r²SCAN gives MgPt5Ag2 [I4/mmm] a N(E_F) of 0.84 per eV per atom.

r²SCAN gives Hf2Co2Zn3 [C2/m] a maximum spin moment within an atomic sphere of 1.02 Bohr magnetons.

r2SCAN+rVV10 predicts that triclinic AgTcCl5 [P-1] has an electron effective mass along [111] of 0.49 m0.

r2SCAN+rVV10 predicts that tetragonal CuAuGa2Te4 [I-4] has an effective mass of electrons of 0.05 m0.

r2SCAN+rVV10 predicts that orthorhombic La4GaSbN [Cmcm] has an atomic volume of 28.6 Å³/atom.

r²SCAN gives orthorhombic Na3Cd2Cl7 [Cmc2_1] an electron DOS effective mass of 0.49 m0, an effective density of states in the conduction band at 300 K of 8.7e+18 per cm³, a splitting between the lowest and second-lowest conduction bands of 0.90 eV, a hole effective mass of 6.5 m0, an effective hole mass for density of states calculations of 11 m0 and a valence-band effective DOS at 300 K of 9.7e+20 per cm³.

r²SCAN predicts that Li8Nd7Ge10 [Cmmm] has a mean imaginary part of the interband dielectric function from 800 to 2500 nm of 20.

GW (G0W0 from r2SCAN) gives ScTaO4 [Pnc2] a calculated energy band gap of 5.71 eV.